DFT results

Calculations on the reaction [C6H6N]* + Hf(NO3)4 → NO3* + [C6H6N]Hf(NO3)3 at a full inhibitor layer of aniline (bound by aniline + OH* → C6H6N* + H2O; 4.2 per nm²) on amorphous HfO2 with 6.7×10¹⁴ OH/cm² (10 Pa gas pressure, 1.19 nm² cell) with transition-state theory on optB88-vdW//r2SCAN+rVV10 (remark: not checked against measurements; one patch of a glass that a learned potential made; with estimated vibrations) yield a Arrhenius activation energy of desorption of the gaseous product (250 °C) of 1.74 eV and a log10 of the rate constant of desorption of the gaseous product in s⁻¹ (250 °C) of 4.5. Calculations on the reaction O-H* + Ni(dmap)2 → O-Ni(dmap)* + Hdmap (Ni(dmap)2 = bis(1-dimethylamino-2-propoxo)nickel) on methylated amorphous SiO2 with 2.8 Si-CH3/nm² and 1.4 OH/nm² (model of SiOCH) (10 Pa gas pressure, 1.45 nm² cell) with transition-state theory on HSE06-D3(BJ)//r2SCAN+rVV10 (remark: not checked against measurements; one patch of a glass that a learned potential made; the slab may have a lower form) yield a Arrhenius activation energy of desorption of the gaseous product (250 °C) of 1.12 eV and a log10 of the rate constant of desorption of the gaseous product in s⁻¹ (250 °C) of 8.6.